First-principles data

Q: What does PET-MAD give for the (11-20) face of hexagonal C1 Ge2 V4 in P-62m, #189?
A: The adsorption energy of whole H2O by a learned potential, which relaxed the structures is -1.43 eV.

Q: What does PET-MAD give for the (010) surface of VAlB in Cmcm?
A: The adsorption energy of whole H2O by a learned potential, which relaxed the structures is -0.60 eV.

Q: What does PET-MAD give for the (001) surface of Hf2TiN3 in I4/mmm?
A: The adsorption energy of whole H2O by a learned potential, which relaxed the structures is -0.59 eV.

Task: estimate the PET-MAD result for the (0 0 1) face of tetragonal Hf1 N1 Ta2 in P4/nmm, #129.
Answer: adsorption energy of whole H2O by a learned potential, which relaxed the structures -0.72 eV

Q: What does PET-MAD give for the (110) surface of Gd2Hf2O7 in Fd-3m?
A: The adsorption energy of whole H2O by a learned potential, which relaxed the structures is -1.06 eV.

Q: What does PET-MAD give for the (0 0 1) face of tetragonal Ca1 Hf2 Ir3 in P4/mmm, #123?
A: The adsorption energy of whole H2O by a learned potential, which relaxed the structures is -0.83 eV.

Q: What does PET-MAD give for the (1 0 1) face of tetragonal In1 Ti1 in P4/mmm, #123?
A: The adsorption energy of whole H2O by a learned potential, which relaxed the structures is -0.81 eV.

Task: estimate the PET-MAD result for the (0001) surface of Mg2B in P-3m1.
Answer: adsorption energy of whole H2O by a learned potential, which relaxed the structures -0.52 eV

Task: estimate the PET-MAD result for the (2 1 0) face of orthorhombic Fe1 Ni1 Si1 in Pnma, #62.
Answer: adsorption energy of whole H2O by a learned potential, which relaxed the structures -0.58 eV

Q: What does PET-MAD give for the (100) surface of GaTa4Te4Se4 in F-43m?
A: The adsorption energy of whole H2O by a learned potential, which relaxed the structures is -0.77 eV.

Task: estimate the PET-MAD result for the (1 0 0) face of cubic BaNbO3.
Answer: adsorption energy of whole H2O by a learned potential, which relaxed the structures -1.09 eV

Task: estimate the PET-MAD result for the (1 0 0) face of antiperovskite Ti3AlN.
Answer: adsorption energy of whole H2O by a learned potential, which relaxed the structures -0.92 eV

Q: What does PET-MAD give for the (1 1 1) face of orthorhombic WB?
A: The adsorption energy of whole H2O by a learned potential, which relaxed the structures is -0.76 eV.

Q: What does PET-MAD give for the (1 0 0) face of rock-salt TiN in Fm-3m, #225?
A: The adsorption energy of whole H2O by a learned potential, which relaxed the structures is -0.59 eV.

Task: estimate the PET-MAD result for the (001) surface of Zr2Nb2C3 in C2/m.
Answer: adsorption energy of whole H2O by a learned potential, which relaxed the structures -1.06 eV